{"compound": "the reaction CH3OH* → CH2OH* + H* on Ir(111) precovered with 1.9 (EtCp) per nm²", "system": "1.61 nm² cell", "method": "r2SCAN+rVV10//rev-vdW-DF2", "remark": "the same calculation in rev-vdW-DF2 missed its lab check on clean surfaces' barriers", "activation barrier from the adsorbed reactant [eV]": 0.68, "reverse activation barrier from the separately adsorbed products [eV]": 0.80}
{"compound": "SiH₂Cl₂* dissociating into SiHCl₂* and H* on Ru/Si-terminated RuSi (CsCl type) (110) precovered with 2.1 trimethylenemethane per square nanometre", "system": "0.97 nm² cell, tmm: trimethylenemethane", "method": "optB88-vdW//rev-vdW-DF2", "remark": "the same calculation in rev-vdW-DF2 missed its lab check on clean surfaces' barriers; the surface itself rearranges; the layer rearranges into a higher form than its reference, and a lower one may exist; an adsorbed state may be short-lived; it may split as it lands", "activation barrier from the adsorbed reactant [eV]": 0.24}